DFT results

compound; space group; case; theory; Seebeck coefficient at 600 K (doping 1e+20 per cm³) [μV/K]; Seebeck coefficient at 600 K (doping 1e+21 per cm³) [μV/K]
MoNiP2; P63/mmc; electron transport; HSE06 + SOC; -2; -6